HSE06-D3//r2SCAN+rVV10 run on CF adsorption complex on OH-covered amorphous Al2O3, with 7.2 OH groups/nm², coverage 0.90 per nm², reacted: split into C (on O) and F (on Al), 1 C-F bond opened (remark: not checked against measurements; one small patch, and a learned potential made the glass; the surface is metastable, as it has a lower form; other products may be lower) finished: reactive chemisorption energy, gas-phase reference (negative = exothermic) = -2.41 eV
ωB97M-V//r2SCAN+rVV10 run on butanal adsorbed on amorphous Si3N4 with 4.3 NH2 and 4.3 NH per nm², coverage 0.86 per nm², reacted: its O on 1 Si, 1 of its C on 1 N, inserted into a surface bond, and in the surface 1 Si-N bond opened (remark: not checked against measurements; one small patch, and a learned potential made the glass; the surface is metastable, as it has a lower form; other products may be lower) finished: reactive chemisorption energy, gas-phase reference (negative = exothermic) = -1.65 eV
rev-vdW-DF2 run on SiH3(NEt2) adsorbed on bare RuAl(110), coverage 1.00 per nm², reacted: split into SiC4H11N (on Al and Ru) and 2 × H (on Ru), 2 Si-H bonds opened (remark: the same calculation in r2SCAN+rVV10 missed its lab check; other products may be lower) finished: reactive chemisorption energy, gas-phase reference (negative = exothermic) = -3.80 eV
r2SCAN+rVV10 run on atomic Cl adsorbed on α-cristobalite SiO2(101) with 4.9 Si-H per nm², coverage 0.61 per nm², reacted: on 1 Si, H came loose from the slab, and in the surface 1 Si-H bond opened (remark: not checked against measurements; other products may be lower) finished: reactive chemisorption energy, gas-phase reference (negative = exothermic) = -1.00 eV
vdW-DF2 run on InCl3 adsorbed on bare Ru(0001), coverage 0.99 per nm², reacted: split into InCl (on Ru) and 2 × Cl (on Ru), 2 In-Cl bonds opened (remark: the same calculation in r2SCAN+rVV10 missed its lab check; counts from the monomer, though the vapour can be largely dimers) finished: reactive chemisorption energy, gas-phase reference (negative = exothermic) = -3.36 eV
RPBE-D3//r2SCAN+rVV10 run on MgCp2 adsorbed on Si0.5Ge0.5(100)-(2×1), with one Cl on each dimer atom, coverage 0.82 per nm², reacted: MgC10H10Cl (with Cl from the surface, on Cl and Si), 3 Mg-C and 1 C-H bonds opened and 1 C-H bond formed (remark: not checked against measurements; one random arrangement of the alloy; other products may be lower) finished: reactive chemisorption energy, gas-phase reference (negative = exothermic) = -0.43 eV
RPBE-D3//r2SCAN+rVV10 run on AlMe3 adsorbed on bare β-Ga2O3(010), coverage 0.73 per nm², reacted: split into AlC2H6 (on Ga and O) and CH3 (on Ga), 1 Al-C bond opened (remark: not checked against measurements; counts from the monomer, though the vapour can be largely dimers; the surface is metastable, as it has a lower form; other products may be lower) finished: reactive chemisorption energy, gas-phase reference (negative = exothermic) = -4.09 eV
r2SCAN+rVV10 run on SiCl4 adsorbed on GaN(10-10), with one OH on each top Ga and one H on each top N, coverage 1.01 per nm², reacted: split into SiOHCl3 (with OH from the surface, unbound) and Cl (on Ga), 1 Si-Cl bond opened (remark: not checked against measurements; other products may be lower) finished: reactive chemisorption energy, gas-phase reference (negative = exothermic) = -1.71 eV
RPBE-D3//r2SCAN+rVV10 run on BuNH2 adsorbed on hydroxylated anatase TiO2(001), with 4.7 terminal OH per nm², coverage 0.78 per nm², reacted: C4H12N (with H from the surface, unbound) (remark: not checked against measurements; the real surface's reconstruction is left out; other products may be lower) finished: reactive chemisorption energy, gas-phase reference (negative = exothermic) = -1.42 eV
ωB97M-V//r2SCAN+rVV10 run on CF2 on OH/H-terminated Si(100)-(2×1), one of each per dimer, with the OH groups all on one side of the dimer row, coverage 0.85 per nm², reacted: CHF2 (with H from the surface, on O) (remark: not checked against measurements; other products may be lower) finished: reactive chemisorption energy, gas-phase reference (negative = exothermic) = -2.64 eV
r2SCAN+rVV10 run on Si2H6 on the 2×1 reconstructed Ge(100) surface terminated by one Cl per dimer atom, coverage 0.78 per nm², reacted: split into SiH3Cl (with Cl from the surface, unbound) and SiH3 (on Ge), 1 Si-Si bond opened (remark: not checked against measurements; other products may be lower) finished: reactive chemisorption energy, gas-phase reference (negative = exothermic) = -0.99 eV
RPBE-D3//r2SCAN+rVV10 run on NF3 adsorption complex on OH-covered amorphous InGaZnO4, with 6.9 OH groups/nm², coverage 0.86 per nm², reacted: split into NOF (with O from the surface, unbound), F (on Ga and Zn) and F (on Ga), 2 F-N bonds opened (remark: not checked against measurements; one small patch, and a learned potential made the glass; the surface is metastable, as it has a lower form; other products may be lower) finished: reactive chemisorption energy, gas-phase reference (negative = exothermic) = -4.38 eV
r2SCAN+rVV10 run on CF3COOH adsorbed on hydroxylated monoclinic ZrO2(-111), with 4.5 bridging OH per nm², coverage 0.75 per nm², reacted: split into C2O2F3 (on Zr) and H (on O), 1 O-H bond opened (remark: not checked against measurements; other products may be lower) finished: reactive chemisorption energy, gas-phase reference (negative = exothermic) = -2.15 eV
rev-vdW-DF2 run on H2O2 adsorbed on the clean NiAl(110) surface, coverage 1.08 per nm², reacted: split into 2 × OH (on Al and Ni), 1 O-O bond opened (remark: the same calculation in r2SCAN+rVV10 missed its lab check; other products may be lower) finished: reactive chemisorption energy, gas-phase reference (negative = exothermic) = -5.02 eV
r2SCAN+rVV10 run on HCl adsorption complex on OH-covered amorphous HfO2, with 6.7 OH groups/nm², coverage 0.84 per nm², reacted: split into Cl (on Hf) and H (on O), 1 Cl-H bond opened (remark: not checked against measurements; one small patch, and a learned potential made the glass; other products may be lower) finished: reactive chemisorption energy, gas-phase reference (negative = exothermic) = -1.62 eV
ωB97M-V//r2SCAN+rVV10 run on TaCl5 adsorbed on hydroxylated bixbyite Y2O3(111), with 3.1 bridging OH per nm², coverage 0.52 per nm², reacted: split into TaCl4 (on O and Y) and Cl (on Y), 1 Ta-Cl bond opened (remark: not checked against measurements; other products may be lower) finished: reactive chemisorption energy, gas-phase reference (negative = exothermic) = -4.84 eV